Within PBEsol ΔSCF on r2SCAN+rVV10 geometries, a Cl atom (in C3H9ClSbSeSi; bonded to Sb) of the adsorbed product of the step O-SbCl2* + Se(SiMe3)2 → O-SbCl(Se(SiMe3))* + SiMe3Cl (earlier: SbCl3 binds at O-H and loses Cl as HCl) on (101) surface of α-cristobalite SiO2 with a single-silanol density of 4.9 nm⁻² (adsorption density 0.61 nm⁻²) (remark: its lab check passed, but had no case like this; the product may have lower forms; less sure, as electrons probably drifted into a level that the hole pulls down) is found to have a Cl 2p3/2 core-level binding energy (CLBE, from the surface's pre-adsorption vacuum level, aligned to one measured peak) of 204.48 eV.